the AlP(001)–Ba interface was studied in r2SCAN with HSE06 band edges (remark: this method failed a lab check: a barrier's change between two contacts on one III–V crystal; this method failed a lab check: a barrier's change between two nitrides or other such compounds on Si or Ge), where its n-type Schottky barrier height equals 0.662 eV and its p-type Schottky barrier height equals 1.60 eV. CdBr2 on WSeTe was studied in HSE06 with r2SCAN's spin-orbit shift, where its computed bandgap of the bottom layer equals 1.49 eV and its computed bandgap of the top layer equals 4.38 eV. PdCu₃(110) [Pm3̄m] deposited on Ca₂SiO₄(010) [Pnma] was studied in r2SCAN+rVV10, where its minimum distance across the interface d_min equals 1.92 angstrom and its dipole-induced potential shift at the interface equals 1.90 eV. Within r2SCAN+rVV10, SrAs₂O₆ (P3̄1m) is found to have a work of adhesion to Ag(001) (r2SCAN+rVV10) of 0.54 J/m^2, a r2SCAN+rVV10 interfacial energy with Ag(001) of 1.69 J/m^2 and a r2SCAN+rVV10 wetting ratio with Ag(001) of 0.21. Within r2SCAN+rVV10, R-3m RbSmS2(10-14) on P4mm BaTiO3(210) is found to have an ideal work of separation (W_sep) of 1.32 J/m^2, a minimum distance across the interface d_min of 2.35 angstrom and a dipole-induced potential shift at the interface of -0.200 eV. Within r2SCAN+rVV10, YOBr on MoSi2N4 is found to have a binding energy between the layers of 15.0 meV Å⁻², an interlayer spacing of 3.38 angstrom and an interface dipole (ID) of 0.0149 eV. the Pt(111)/LiTaO₃(112̄0) interface was studied in r2SCAN+rVV10, where its interfacial separation equals 1.96 angstrom. Within r2SCAN+rVV10, Li(110) [Im3̄m] deposited on ZrSi₂(021) [Cmcm], lattice match 4 is found to have an ideal work of separation (W_sep) of 1.94 J/m^2, a minimum distance across the interface d_min of 2.49 angstrom and a work function difference (film minus the substrate) of -1.66 eV. La₂O₂S(0001) [P3̄m1] deposited on InSe(0001) [P6₃/mmc] was studied in r2SCAN+rVV10, where its ideal work of separation (W_sep) equals 0.409 J/m^2, its minimum distance across the interface d_min equals 3.38 angstrom and its dipole-induced potential shift at the interface equals 0.0870 eV. the Td-MoTe₂/single-layer SnSe₂ contact was studied in r2SCAN+rVV10 with HSE06 band edges (remark: this method failed a lab check: a barrier's change between two contacts, against spectra), where its n-type Schottky barrier height equals 0.193 eV and its p-type Schottky barrier height equals 1.24 eV. Within r2SCAN with hybrid band edges, Al₀.₅Ti₀.₅O₁.₂₇N₀.₃₂ on a GaN substrate (remark: a learned potential made the glass) is found to have a valence band discontinuity (hole barrier) of 0.341 eV. the InGaP₂(001)–Zr₅Si₃ interface was studied in r2SCAN meta-GGA, where its areal energy density of the interface equals -0.473 J/m^2. Within r2SCAN+rVV10, Ta₂Se(001) [P4/nmm] deposited on La₂O₂Te(101) [I4/mmm] is found to have a minimum distance across the interface d_min of 3.16 angstrom and a dipole-induced potential shift at the interface of 0.932 eV. P-3m1 Pr2O3(0001) on P4mm BaTiO3(110), fit 3 was studied in r2SCAN+rVV10, where its ideal work of separation (W_sep) equals 1.54 J/m^2, its minimum distance across the interface d_min equals 1.89 angstrom and its dipole-induced potential shift at the interface equals -0.917 eV. GaSb(110) [F4̄3m] deposited on Sr₂NBr(101̄4) [R3̄m] was studied in r2SCAN+rVV10, where its ideal work of separation (W_sep) equals 0.606 J/m^2, its minimum distance across the interface d_min equals 1.87 angstrom and its dipole-induced potential shift at the interface equals 1.65 eV. Within r2SCAN+rVV10 with HSE06 band edges, GeSe(100) [Pnma] with a BeAl₂O₄(100) [Pnma] overlayer is found to have a valence band step from the substrate to the film of -3.22 eV and a conduction band step from the substrate to the film of 3.86 eV.